DFT results

| crystal | space group | functional | average volume per atom [Å³/atom] |
|---|---|---|---|
| BaCuTe2 | #129 | DFT-PBEsol | 29.4 |
| Sr2CaAu2 | #127 | DFT-PBEsol | 29.4 |
| Au3SnSb2 | #69 | DFT-HSE06 | 23.3 |
| CrV2MoN4 | #156 | PET-OMat-S (machine-learned potential) | 8.8 |
| Ba2PtCuZn6 | #166 | DFT (LDA) | 20.2 |
| CaCu2P2 | #129 | MACE-MPA-0 (machine-learned potential) | 16.1 |
| Hf3Pd2NiGaAl2 | Amm2 | r2SCAN+rVV10 | 16.5 |
| Nb4BC | #43 | MACE-MPA-0 (machine-learned potential) | 14.3 |
| TiTaSi | I4/mmm | DFT-PBEsol | 16.2 |
| Cd4HgS3Se2 | #160 | PET-MAD-S 1.6 (machine-learned potential) | 26.9 |
| PdAg2 | #62 | DFT-r2SCAN | 16.6 |
| RuZn4 | #87 | DFT-PBEsol | 13.5 |
| Ba2MgS2I2 | #139 | DFT-HSE06 | 32.0 |
| Ag3Cu2Al3 | R3m | DFT-r2SCAN | 15.3 |
| HfNbNiGe2 | #12 | DFT-r2SCAN | 15.6 |
| RuPdNi2B2 | #42 | SevenNet-l3i5 (machine-learned potential) | 10.3 |